DFT results

HfOs (space group Pm-3m), r2SCAN structure / DFT-PBEsol / ρ₀λ figure of merit in the constant-mean-free-path approximation 23.5 ×10⁻¹⁶ Ω m²
tetragonal LuAg2 (space group I4/mmm), r2SCAN-relaxed structure / DFT-r2SCAN / ρ₀λ product along a (constant mean free path approximation) 15.8 ×10⁻¹⁶ Ω m² / (ρ₀λ)_c, constant mean free path 16.6 ×10⁻¹⁶ Ω m² / ρ×λ figure of merit (constant mean free path, from the isotropic average of the conductivity tensor) 16.1 ×10⁻¹⁶ Ω m²
SrAu2Si2 (space group I4/mmm), r2SCAN structure / DFT-HSE06 / ρ₀λ product along a (constant mean free path approximation) 16.3 ×10⁻¹⁶ Ω m² / (ρ₀λ)_c, constant mean free path 12.4 ×10⁻¹⁶ Ω m² / ρ×λ figure of merit (constant mean free path, from the isotropic average of the conductivity tensor) 14.8 ×10⁻¹⁶ Ω m²
orthorhombic Ba3Pt4Al4 (space group Cmcm), relaxed using the r2SCAN functional, b the shortest axis and c the longest / DFT-PBEsol / ρ₀λ product along a (constant mean free path approximation) 25.8 ×10⁻¹⁶ Ω m² / (ρ₀λ)_b, constant mean free path 36.4 ×10⁻¹⁶ Ω m² / (ρ₀λ)_c, constant mean free path 23.5 ×10⁻¹⁶ Ω m² / ρ×λ figure of merit (constant mean free path, from the isotropic average of the conductivity tensor) 27.6 ×10⁻¹⁶ Ω m²
OsAl (space group Pm-3m), r2SCAN structure / DFT-PBEsol / ρ₀λ figure of merit in the constant-mean-free-path approximation 5.53 ×10⁻¹⁶ Ω m²
hexagonal Zr3Cu4Ge2 (space group P-62m), r2SCAN-relaxed structure / DFT-r2SCAN / ρ₀λ product along a (constant mean free path approximation) 32.7 ×10⁻¹⁶ Ω m² / (ρ₀λ)_c, constant mean free path 34.0 ×10⁻¹⁶ Ω m² / ρ×λ figure of merit (constant mean free path, from the isotropic average of the conductivity tensor) 33.2 ×10⁻¹⁶ Ω m²
hexagonal rhenium diboride / RPBE (remark: not checked against measurements) / ρ₀λ product along a (constant mean free path approximation) 17.7 ×10⁻¹⁶ Ω m² / (ρ₀λ)_c, constant mean free path 6.36 ×10⁻¹⁶ Ω m² / orientation-averaged ρ₀λ figure of merit in the constant-mean-free-path approximation 11.1 ×10⁻¹⁶ Ω m²
tetragonal Ta2Se8I (space group I422), r2SCAN-relaxed structure / DFT-PBEsol (remark: without dispersion, so weakly bound layers or chains may lie too far apart) / ρ₀λ product along a (constant mean free path approximation) 2610 ×10⁻¹⁶ Ω m² / (ρ₀λ)_c, constant mean free path 44.5 ×10⁻¹⁶ Ω m² / ρ×λ figure of merit (constant mean free path, from the isotropic average of the conductivity tensor) 129 ×10⁻¹⁶ Ω m²
CsCl-type LaZn (space group Pm-3m), r2SCAN-relaxed structure / DFT-PBEsol (remark: the lattice has imaginary phonons at 295 K in one or more functionals) / ρ₀λ figure of merit in the constant-mean-free-path approximation 11.4 ×10⁻¹⁶ Ω m²
cubic lanthanum sesquicarbide (La2C3) (space group I-43d), r2SCAN-relaxed structure / r²SCAN+SOC / ρ₀λ figure of merit in the constant-mean-free-path approximation 50.9 ×10⁻¹⁶ Ω m²
Ni3Sn-type La3Al (space group P63/mmc), r2SCAN structure / DFT-r2SCAN / ρ₀λ product along a (constant mean free path approximation) 13.1 ×10⁻¹⁶ Ω m² / (ρ₀λ)_c, constant mean free path 20.6 ×10⁻¹⁶ Ω m² / ρ×λ figure of merit (constant mean free path, from the isotropic average of the conductivity tensor) 14.9 ×10⁻¹⁶ Ω m²
tetragonal SrCd2Ga2 (space group I4/mmm), r2SCAN-relaxed structure / DFT-HSE06 / ρ₀λ product along a (constant mean free path approximation) 17.4 ×10⁻¹⁶ Ω m² / (ρ₀λ)_c, constant mean free path 11.3 ×10⁻¹⁶ Ω m² / ρ×λ figure of merit (constant mean free path, from the isotropic average of the conductivity tensor) 14.7 ×10⁻¹⁶ Ω m²